Simulation summary

[HSE06] gallium vacancy near the interface of Al2O3 with the (110) surface of In0.5Ga0.5As, 9.1 Å toward the In0.5Ga0.5As interior from interface 2, at the lower (110) face of In0.5Ga0.5As against Al2O3, 4 As neighbour shell (remark: one site in one model; one charge is only metastable; the defect moves or rebonds away from this site; this method missed its lab check): defect transition level above the valence band of In0.5Ga0.5As for charge +1 → 0, without lattice relaxation after the transition = 1.24 eV, Franck-Condon shift in the final state of the +1 → 0 charge transition = 0.42 eV, defect transition level above the valence band of In0.5Ga0.5As for charge 0 → +1, without lattice relaxation after the transition = 0.41 eV, Franck-Condon shift in the final state of the 0 → +1 charge transition = 0.41 eV, mass-weighted atomic displacement on charge capture or emission, ΔQ (+1/0) = 7.7 amu^½ Å
[ωB97M-V//r²SCAN+rVV10] O3 adsorbed on GaAs(110), with one OH on each top Ga and one H on each top As, coverage 0.74 per nm², reacted: O3H (with H from the surface, on As) (remark: not checked against measurements; the surface is metastable, as it has a lower form; other products may be lower): energy of reactive adsorption from the gas phase, negative for exothermic adsorption = -2.62 eV
[RPBE ΔSCF on r²SCAN+rVV10 geometries] bare NiSi (010) substrate (Pnma axes, b < a, c), C atom (bonded to O and Ni, and to Ni of the surface; one of 2 alike) of intact adsorbed Ni(CO)4, surface coverage 0.89 nm⁻² (remark: not checked against measurements; the thin slab distorts; the surface is metastable, as it has a lower form; partly dissociated, with a bond stretched by over 18%; at best metastable, as a reacted form is lower): C 1s CLS with the bare substrate's work function added, vs. gaseous Ni(CO)4 (C site bonded to O and Ni) = -3.23 eV
[PBEsol] cubic zinc-blende AlN with 25% of the cations substituted by Y, cell and ions relaxed to zero stress, single Al36Y12N48 SQS cell (remark: not checked against measurements): energy above the wurtzite phase = -49.8 meV per formula unit
[r²SCAN on r²SCAN+rVV10 geometries] clean monoclinic ZrO2(-111) surface, surface O atom (bonded to 2 Zr, and to Si of the adsorbate; 0.2 Å above the adsorbate-free surface's top heavy atom) beside reacted SiH3Cl (split into SiH3 (on O) and Cl (on Zr)), surface coverage 0.75 nm⁻² (remark: other products may be lower): O Bader charge (ground state) = -1.51 e, Q_Bader of O (final state, incl. core-hole charge) = -0.89 e
[harmonic transition-state theory on optB88-vdW//rev-vdW-DF2] the reaction Al(CH3CH(CH2)CH3)Cl* → Al(CH3CH(CH2)CH3)* + Cl* on Al-terminated NiAl(100) (remark: the same calculation in rev-vdW-DF2 missed its lab check on barriers): log10 of the forward rate constant in s⁻¹ at 200 °C = 11.8, log10 of the forward rate constant in s⁻¹ at 300 °C = 11.9, log10 of the forward rate constant in s⁻¹ at 400 °C = 12.0, log10 of the site-normalized backward rate constant in s⁻¹ at unit coverages, 300 °C = 7.3
[RPBE//r²SCAN+rVV10] bare germanium (001) wafer surface, 2×1 reconstructed, reaction Si2H6(g) → Si2H5* + H* (dissociative adsorption; Si2H5 goes to the Ge atom and H to the B atom) at the two atoms of one dimer (bare Ge and bare B), lateral cell area of 2.56 nm² (remark: not checked against measurements; one fragment hasn't reached its own site; other bonds change too): reaction energy from separated reactants to product = 0.08 eV
[harmonic transition-state theory on optB88-vdW//rev-vdW-DF2] dissociation of Rh(cyclo[CCHCHCHCH])(COD)* into Rh(COD)* and cyclo[CCHCHCHCH]* on the Rh(100) surface, cod: 1,5-cyclooctadiene (remark: the same calculation in rev-vdW-DF2 missed its lab check on barriers; an adsorbate's ring lies on the surface, and has nearly left its metal): log10 of the forward rate constant in s⁻¹ at 200 °C = 6.4, log10 of the forward rate constant in s⁻¹ at 300 °C = 7.6, log10 of the forward rate constant in s⁻¹ at 400 °C = 8.4
[r²SCAN+rVV10] alpha-PbO2-type polymorph of TiO2 with 1 gallium and 1 phosphorus co-substituted for titanium in every 8 formula units, stress-free, lowest-energy arrangement identified (remark: this method missed its lab check; these methods wrongly put other TiO2 phases below rutile; the α-PbO2-type cell's phonons weren't tested): E_rel (rutile reference) = -4.4 meV per formula unit
[r2SCAN] amorphous In-Ga oxide (In:Ga = 2:1), metal atom (of those within 4 Å) whose 1s level changes most at an O vacancy (charge +2) (remark: such values missed their lab check, which had only other elements; a learned potential made the glass; some sites include a lasting rearrangement of the glass): mean magnitude of the ¹¹⁵In quadrupolar coupling constant C_Q over 21 sites where that atom is In = 268 MHz, unsigned quadrupolar coupling C_Q of the ¹¹⁵In nucleus, lowest value among 21 sites where the species is In = 72 MHz, highest absolute value of C_Q(¹¹⁵In) across 21 sites occupied by indium = 473 MHz, site-to-site variation in the absolute ¹¹⁵In quadrupole coupling constant C_Q (1σ, 21 indium sites) = 87 MHz, average absolute ¹¹⁵In quadrupole coupling constant C_Q for the 4 sites where In is bonded to 4 O = 337 MHz, average absolute ¹¹⁵In quadrupole coupling constant C_Q for the 12 sites where In is bonded to 5 O = 276 MHz
[r²SCAN with semicore states] amorphous phase of In-Ga-Zn-O with 2:3:1 cation stoichiometry, O atom (bonded to 2 In and 1 Ga at 1.81 to 2.18 Å), defect-free, melt-quenched sample 7 (remark: such values missed their lab check; a learned potential made the glass): C_Q(¹⁷O) = 4.61 MHz
[r2SCAN] alpha-Al2O3, Si_Al–Cl_O pair, q = 0, point group C1: ⟨d(Si–O)⟩ over 3 O neighbors of the defect Si = 1.727 Å, net integrated spin magnetization = 0 μ_B